Calculated properties

* 3C-SiC, P dopant on a Si site, charge +1, defect conc. 1E20 cm-3, w/o free-carrier scattering: PBEsol (partly with r2SCAN force constants) + T-matrix and Boltzmann transport (remark: the same calculation in r2SCAN missed its lab check on dopants that give free carriers; the defect's scattering is probably a little low) mean phonon-defect scattering rate τ⁻¹ at 2 THz from the force-constant perturbation V_K alone 0.0040 ns⁻¹, mean phonon-defect scattering rate τ⁻¹ at 3 THz from the force-constant perturbation V_K alone 0.021 ns⁻¹, mean phonon-defect scattering rate τ⁻¹ at 4 THz from the force-constant perturbation V_K alone 0.083 ns⁻¹, mean phonon-defect scattering rate τ⁻¹ at 6 THz from the force-constant perturbation V_K alone 0.88 ns⁻¹, mean phonon-defect scattering rate τ⁻¹ at 8 THz from the force-constant perturbation V_K alone 5.1 ns⁻¹, mean phonon-defect scattering rate τ⁻¹ at 12 THz from the force-constant perturbation V_K alone 9.6 ns⁻¹